{"compound": "As2 Ca1 Cu2", "space_group": "P-3m1, no. 164", "system": "Ge_As defect, 1 in 18", "method": "vdW-DF2", "remark": "doubtful: it includes the strain energy of another functional's geometry", "ΔE_sub [eV]": 0.53}
{"compound": "Cs1 Li1 Mg1 S2", "space_group": "I-4m2, no. 119", "method": "PET-OMAD-S (machine-learned potential)", "Hill shear modulus [GPa]": 19.43, "Young's modulus (Voigt–Reuss–Hill average) [GPa]": 47.07, "C11 [GPa]": 64.15, "C12 [GPa]": 8.29, "C13 [GPa]": 13.96, "C33 [GPa]": 45.58}
{"compound": "Hf4 Mo1 Si4 W1", "space_group": "P4/m, no. 83", "method": "OFR2", "ΔEf [eV atom⁻¹]": -0.74}
{"compound": "Al4 Co5 In1", "space_group": "P4/mmm, no. 123", "method": "DFT (r2SCAN)", "lattice parameter a [Å]": 2.843, "c [Å]": 14.80, "density [g/cm^3]": 7.185, "mean nearest-neighbor separation [Å]": 2.464, "separation of the closest pair of atoms [Å]": 2.426}
{"compound": "Fe2 Nb1", "space_group": "Fd-3m, no. 227", "system": "Vac_Nb⁰ defect, 24-atom cell", "method": "DFT (r2SCAN)", "mean radial displacement of the defect's first coordination shell (positive outward) [Å]": -0.054, "maximum atomic displacement in the host lattice [Å]": 0.201}
{"compound": "corundum-type Ti2O3", "space_group": "R-3c", "method": "LAK", "density of states within about 0.4 eV of the Fermi energy [states/eV per atom]": 0.520}
{"compound": "Al1 Cr1 Mn1 Ti1", "space_group": "F-43m, no. 216", "method": "MACE-MPA-0 (machine-learned potential)", "remark": "without LO-TO splitting", "ω_max(Γ) [cm⁻¹]": 332}
{"compound": "molybdenum hemicarbide (Mo₂C)", "system": "(11-20) thin film, about 10 Å thick, with Ti for the outermost Mo", "method": "DFT-PBEsol", "workfunction [eV]": 3.07}
{"compound": "C3 Hf2 N1 Ti2", "space_group": "R-3m, no. 166", "system": "(11-20) facet, 4.7 Å film", "method": "MACE-MPA-0 (machine-learned potential)", "specific surface energy [J/m^2]": 3.08}
{"compound": "Au6 Ga1 Mg5", "space_group": "C2/m, no. 12", "system": "Vac_Mg⁰ defect (next to 8 Au and 6 Mg), 24-atom cell", "method": "MGGAC", "remark": "doubtful", "density of states within about 0.4 eV of the Fermi energy [states/eV per atom]": 0.302}
{"compound": "Al1 Mg3 Sr4", "space_group": "P4/mmm, no. 123", "system": "Vac_Mg⁰ defect (14-fold site), 32-atom cell", "method": "AM05", "density of states within about 0.4 eV of the Fermi energy [states/eV per atom]": 0.786}
{"compound": "ScAgTe2", "space_group": "P2/m", "system": "neutral Te vacancy (site 2 of 2), 32-atom cell", "method": "DFT-PBEsol", "mean radial displacement of the defect's first coordination shell (positive outward) [Å]": -0.362, "maximum atomic displacement in the host lattice [Å]": 1.440}